Q: What does ωB97M-V//ωB97X-D3(BJ) give for the gas-phase addition MoO2(acac)2 + H2O → MoO(acac)2(OH)2 (acac: acetylacetonate)?
A: The κ_Eck at 100 °C for the highest-lying TS is 3.8, the κ_Eck at 200 °C for the highest-lying TS is 2.2, the κ_Eck at 300 °C for the highest-lying TS is 1.7 and the κ_Eck at 400 °C for the highest-lying TS is 1.5.

Q: What does ωB97M-V//ωB97X-D3(BJ) give for the gas-phase ligand exchange Pt(MeCp)(CH3)3 + AlH(CH3)2 → PtH(MeCp)(CH3)2 + Al(CH3)3?
A: The κ_Eck at 100 °C for the highest-lying TS is 1, the κ_Eck at 200 °C for the highest-lying TS is 1, the κ_Eck at 300 °C for the highest-lying TS is 1 and the κ_Eck at 400 °C for the highest-lying TS is 1.

Task: estimate the ωB97M-V//ωB97X-D3(BJ) result for the gas-phase ligand exchange MoCl4 + SiH3N(CH3)2 → Mo(N(CH3)2)Cl3 + SiH3Cl.
Answer: κ_Eck at 100 °C for the highest-lying TS 1, κ_Eck at 200 °C for the highest-lying TS 1, κ_Eck at 300 °C for the highest-lying TS 1 and κ_Eck at 400 °C for the highest-lying TS 1

Q: What does ωB97M-V//ωB97X-D3(BJ) give for the gas-phase ligand exchange Pt(acac)2 + SiH2Cl2 → Pt(acac)Cl + SiH2ClOC(CH3)(CHC(CH3)(O)) (acac: acetylacetonate)?
A: The κ_Eck at 100 °C for the highest-lying TS is 1, the κ_Eck at 200 °C for the highest-lying TS is 1, the κ_Eck at 300 °C for the highest-lying TS is 1 and the κ_Eck at 400 °C for the highest-lying TS is 1.

Q: What does ωB97M-V//ωB97X-D3(BJ) give for the gas-phase ligand-exchange reaction SiCl4 + AlH3 → SiHCl3 + AlH2Cl?
A: The κ_Eck at 100 °C for the highest-lying TS is 1, the κ_Eck at 200 °C for the highest-lying TS is 1, the κ_Eck at 300 °C for the highest-lying TS is 1 and the κ_Eck at 400 °C for the highest-lying TS is 1.

Q: What does ωB97M-V//ωB97X-D3(BJ) give for the protonolysis reaction BBr3(g) + N2H4(g) → BBr2NHNH2(g) + HBr(g)?
A: The κ_Eck at 100 °C for the highest-lying TS is 1, the κ_Eck at 200 °C for the highest-lying TS is 1, the κ_Eck at 300 °C for the highest-lying TS is 1 and the κ_Eck at 400 °C for the highest-lying TS is 1.

Q: What does ωB97M-V//ωB97X-D3(BJ) give for the gas-phase insertion TiF4 + SiCl2 → Ti(SiCl2F)F3?
A: The κ_Eck at 100 °C for the highest-lying TS is 1, the κ_Eck at 200 °C for the highest-lying TS is 1, the κ_Eck at 300 °C for the highest-lying TS is 1 and the κ_Eck at 400 °C for the highest-lying TS is 1.

Q: What does ωB97M-V//ωB97X-D3(BJ) give for the gas-phase reaction Hf(CH3O)3Cp + HOSiH2OSiH2OH → Hf(OSiH2OSiH2OH)(CH3O)3 + CpH (path: direct proton transfer from the second OH; second reactant: a molecular model of a pair of neighbouring silanols; surface modeled: silica)?
A: The κ_Eck at 100 °C for the highest-lying TS is 1, the κ_Eck at 200 °C for the highest-lying TS is 1, the κ_Eck at 300 °C for the highest-lying TS is 1 and the κ_Eck at 400 °C for the highest-lying TS is 1.

Q: What does ωB97M-V//ωB97X-D3(BJ) give for the gas-phase protolysis Ru(dmpd)2 + HCOOH → Ru(HCOO)(dmpd) + Hdmpd (Hdmpd: 2,4-dimethyl-1,3-pentadiene, dmpd: 2,4-dimethylpentadienyl)?
A: The κ_Eck at 100 °C for the highest-lying TS is 1, the κ_Eck at 200 °C for the highest-lying TS is 1, the κ_Eck at 300 °C for the highest-lying TS is 1 and the κ_Eck at 400 °C for the highest-lying TS is 1.

Q: What does ωB97M-V//ωB97X-D3(BJ) give for the gas-phase protolysis AlH(CH3)2 + HI → AlH(CH3)I + CH4?
A: The κ_Eck at 100 °C for the highest-lying TS is 1.2, the κ_Eck at 200 °C for the highest-lying TS is 1.1, the κ_Eck at 300 °C for the highest-lying TS is 1.1 and the κ_Eck at 400 °C for the highest-lying TS is 1.1.

Task: estimate the ωB97M-V//ωB97X-D3(BJ) result for the formation of IrH(NH2)Cl(CO)2 from IrCl(CO)2 and NH3 by gas-phase oxidative addition.
Answer: κ_Eck at 100 °C for the highest-lying TS 2, κ_Eck at 200 °C for the highest-lying TS 1.5, κ_Eck at 300 °C for the highest-lying TS 1.4 and κ_Eck at 400 °C for the highest-lying TS 1.2

Task: estimate the ωB97M-V//ωB97X-D3(BJ) result for the gas-phase oxidative addition Rh(C2H4)Cp + NH3 → RhH(C2H4)(NH2)Cp.
Answer: κ_Eck at 100 °C for the highest-lying TS 1.9, κ_Eck at 200 °C for the highest-lying TS 1.5, κ_Eck at 300 °C for the highest-lying TS 1.3 and κ_Eck at 400 °C for the highest-lying TS 1.2

Task: estimate the ωB97M-V//ωB97X-D3(BJ) result for the gas-phase ligand-exchange reaction Pt(CH3)2(CO)2 + BH3 → PtH(CH3)(CO)2 + BH2CH3.
Answer: κ_Eck at 100 °C for the highest-lying TS 1, κ_Eck at 200 °C for the highest-lying TS 1, κ_Eck at 300 °C for the highest-lying TS 1 and κ_Eck at 400 °C for the highest-lying TS 1

Q: What does ωB97M-V//ωB97X-D3(BJ) give for the gas-phase reaction Al(CH3)3 + SiF(OSiH3)3 → Al(CH3)2F + Si(CH3)(OSiH3)3 (second reactant: a molecular model of a fluoride; surface modeled: silica)?
A: The κ_Eck at 100 °C for the highest-lying TS is 1, the κ_Eck at 200 °C for the highest-lying TS is 1, the κ_Eck at 300 °C for the highest-lying TS is 1 and the κ_Eck at 400 °C for the highest-lying TS is 1.

Q: What does ωB97M-V//ωB97X-D3(BJ) give for the gas-phase protolysis SiBr4 + HI → SiBr3I + HBr?
A: The κ_Eck at 100 °C for the highest-lying TS is 1.3, the κ_Eck at 200 °C for the highest-lying TS is 1.2, the κ_Eck at 300 °C for the highest-lying TS is 1.1 and the κ_Eck at 400 °C for the highest-lying TS is 1.1.

Q: What does ωB97M-V//ωB97X-D3(BJ) (ωB97X-V for some structures) give for the gas-phase reaction MoOF4 + cyclo[CH2SiH2CH2SiH2] → MoO(CH2SiH2CH2SiH2F)F3 (second reactant: a molecular model of a carbosilane ring of two Si; surface modeled: a low-k organosilicate)?
A: The κ_Eck at 100 °C for the highest-lying TS is 1, the κ_Eck at 200 °C for the highest-lying TS is 1, the κ_Eck at 300 °C for the highest-lying TS is 1 and the κ_Eck at 400 °C for the highest-lying TS is 1.

Task: estimate the ωB97M-V//ωB97X-D3(BJ) result for the gas-phase reaction MoO2Br2 + C6H5OH → MoO2(OC6H5)Br + HBr (second reactant: a molecular model of a phenolic hydroxyl; surface modeled: an oxidised carbon mask, or a resist).
Answer: κ_Eck at 100 °C for the highest-lying TS 1.4, κ_Eck at 200 °C for the highest-lying TS 1.2, κ_Eck at 300 °C for the highest-lying TS 1.1 and κ_Eck at 400 °C for the highest-lying TS 1.1

Task: estimate the ωB97M-V//ωB97X-D3(BJ) result for the gas-phase reaction Hf(MeCp)2(CH3)2 + cyclo[CH2SiH2CH2SiH2] → Hf(CH2SiH2CH2SiH2CH3)(MeCp)2(CH3) (second reactant: a molecular model of a carbosilane ring of two Si; surface modeled: a low-k organosilicate) (remark: another of the model's groups binds in the highest saddle, which may lie too low).
Answer: κ_Eck at 100 °C for the highest-lying TS 1, κ_Eck at 200 °C for the highest-lying TS 1, κ_Eck at 300 °C for the highest-lying TS 1 and κ_Eck at 400 °C for the highest-lying TS 1

Task: estimate the ωB97M-V//ωB97X-D3(BJ) result for the gas-phase reaction Mo(MeCp)(CO)2(NO) + Si(OH)4 → Mo(OSi(OH)3)(CO)2(NO) + MeCpH (second reactant: a molecular model of a silanol, in a model with no Si-H; surface modeled: silica; MeCpH: 1-methylcyclopentadiene) (remark: another of the model's groups binds in the highest saddle, which may lie too low).
Answer: κ_Eck at 100 °C for the highest-lying TS 1, κ_Eck at 200 °C for the highest-lying TS 1, κ_Eck at 300 °C for the highest-lying TS 1 and κ_Eck at 400 °C for the highest-lying TS 1

Task: estimate the ωB97M-V//ωB97X-D3(BJ) result for the gas-phase reaction RuCp2 + SiH(NH2)3 → RuHCp + Si(NH2)3(cyclo[CHCHCHCHCH]) (second reactant: a molecular model of a hydride on nitride; surface modeled: silicon nitride) (remark: another of the model's groups binds in the highest saddle, which may lie too low).
Answer: κ_Eck at 100 °C for the highest-lying TS 1, κ_Eck at 200 °C for the highest-lying TS 1, κ_Eck at 300 °C for the highest-lying TS 1 and κ_Eck at 400 °C for the highest-lying TS 1

Task: estimate the ωB97M-V//ωB97X-D3(BJ) result for the protonolysis reaction SiHCl3(g) + CH3OH(g) → SiCl3OCH3(g) + H2(g).
Answer: κ_Eck at 100 °C for the highest-lying TS 4.2, κ_Eck at 200 °C for the highest-lying TS 2.2, κ_Eck at 300 °C for the highest-lying TS 1.7 and κ_Eck at 400 °C for the highest-lying TS 1.5

Task: estimate the ωB97M-V//ωB97X-D3(BJ) result for the gas-phase reaction Ru(C2H5)Cp(CO)2 + SiH(OSiH3)3 → Ru(Si(OSiH3)3)Cp(CO)2 + C2H6 (second reactant: a molecular model of a hydride; surface modeled: silica).
Answer: κ_Eck at 100 °C for the highest-lying TS 1.4, κ_Eck at 200 °C for the highest-lying TS 1.2, κ_Eck at 300 °C for the highest-lying TS 1.2 and κ_Eck at 400 °C for the highest-lying TS 1.1

Q: What does ωB97M-V//ωB97X-D3(BJ) give for the gas-phase reaction MoOCl4 + Si(NH2)(OSiH3)3 → MoO(NHSi(OSiH3)3)Cl3 + HCl (second reactant: a molecular model of an amino group on oxide; surface modeled: silicon oxynitride)?
A: The κ_Eck at 100 °C for the highest-lying TS is 1.2, the κ_Eck at 200 °C for the highest-lying TS is 1.1, the κ_Eck at 300 °C for the highest-lying TS is 1.1 and the κ_Eck at 400 °C for the highest-lying TS is 1.1.

Q: What does ωB97M-V//ωB97X-D3(BJ) give for the gas-phase protolysis MoF6 + CH3CH(CH3)OH → Mo(CH3CH(CH3)O)F5 + HF?
A: The κ_Eck at 100 °C for the highest-lying TS is 1.1, the κ_Eck at 200 °C for the highest-lying TS is 1.1, the κ_Eck at 300 °C for the highest-lying TS is 1.1 and the κ_Eck at 400 °C for the highest-lying TS is 1.